Computed values

1. Mn3SnBr8 in R-3m: r2SCAN+U+rVV10 shifted to the HSE06 gap refractive index at 589 nm (across c) 2.16, refractive index at 589 nm (along c) 2.07
2. Co2Ni in Immm, No. 71: DFT (r2SCAN) (remark: elastically unstable) density 9.19 g/cm³
3. K3Na3GeI8 in R-3m: r2SCAN+rVV10 volume 39.0 Å³ per atom
4. Hg4BeSe5 in I-4, No. 82: GW (G0W0 from HSE06) theoretical least direct gap 0.84 eV, quasiparticle weight at valence top 0.76, quasiparticle weight at conduction bottom 0.79, theoretical band gap with spin-orbit coupling 0.74 eV, theoretical least direct gap with spin-orbit coupling 0.74 eV
5. Cu2PtGa in P4/mmm, No. 123: DFT (r2SCAN) resistivity times mean free path along worst axis 9.69 ×10⁻¹⁶ Ω m²
6. BiTi2TaO8 in C2/m, No. 12: r2SCAN shifted to the HSE06 gap refractive index at 589 nm (along b) 2.31, refractive index at 589 nm (along a) 2.33, refractive index at 589 nm (perpendicular to the ab plane) 2.52
7. Hf3SiN in Cmcm, No. 63: DFT (r2SCAN) interband ε2 (0.5 eV) 49, interband ε2 (0.75 eV) 34, interband ε2 (1 eV) 30, interband ε2 (1.25 eV) 26, interband ε2 (1.5 eV) 22, interband ε2 (2 eV) 17
8. Rb2Pb2Ge2O7 in P-3m1, No. 164: DFT (r2SCAN) nearest neighbours (Ge–O) 1.75 Å, nearest neighbours (Pb–O) 2.20 Å, nearest neighbours (Rb–O) 2.99 Å